crystal  system  method  remark  result
a free-standing (010) film of 6 cation layers cut from polar orthorhombic (Pca21) ZrO2  polar axis c, at -1.5% biaxial strain, bare  r2SCAN on r2SCAN+rVV10 geometries  not checked against measurements; it may have no barrier to the lower form; only metastable  E_surf (mean of both faces, relative to the equally strained crystal) 1.93 J/m^2; E_rel (ref. bulk m-phase, P21/c, at zero strain) 597.0 meV per cation; magnitude of the vacuum potential step across the slab 0.00 eV
slab model of the orthorhombic Pca21 HfO2 (110) surface (free-standing, 4 cation layers)  polar axis: c, adsorbates: none  HSE06 on r2SCAN+rVV10 geometries  not checked against measurements; it may have no barrier to the lower form; only metastable  E_surf (mean of both faces) 1.58 J/m^2; energy with respect to the bulk monoclinic (P21/c) phase 974.1 meV per cation; magnitude of the vacuum potential step across the slab 0.00 eV